DFT results

BeSiO3 (R-3)
functional: HSE06
calculated least direct gap: 8.31 eV

GaO2Sr3 (C2/m, #12)
functional: r2SCAN
volume: 22.7 Å³ per atom

BaCaSi (P-62m, #189)
functional: r2SCAN+rVV10
net moment: 0.00 μB per atom

HfOs (Pm-3m)
functional: r2SCAN+rVV10
net moment: 0.00 μB per atom

Cu2Hg2O5 (P1, #1)
functional: r2SCAN+rVV10
volume: 12.1 Å³ per atom

Fe3GaO6 (Pna21)
functional: r2SCAN
net moment: 0.50 μB per atom

CrLu3Nd3SbTe (P-6, #174)
functional: PBEsol
remark: 4f moments left out
largest atomic moment: 1.95 μB
magnetisation: 0.00 T
size of the spin polarisation at Fermi level: 0.00 %
lead of parallel spins over the best other order: -40 meV per magnetic atom

CoN4VY2 (P21/c, #14)
functional: r2SCAN
energy of formation: -1.26 eV per atom

Hf2PNSe (Pnma)
functional: r2SCAN+rVV10
net moment: 0.00 μB per atom

HTlV (P21/m, #11)
functional: r2SCAN
density: 9.25 g/cm³
energy above competing phases: 46 meV/atom
cohesive energy: 3.17 eV/atom
states at Fermi level: 0.27 per eV per atom

AlHTe (P212121)
functional: r2SCAN+rVV10
density: 4.26 g/cm³
energy above competing phases: 29 meV/atom
cohesive energy: 3.16 eV/atom

As3InPd3 (Pm, #6)
functional: r2SCAN+rVV10
density: 8.64 g/cm³
energy above competing phases: 56 meV/atom
cohesive energy: 3.98 eV/atom
states at Fermi level: 0.29 per eV per atom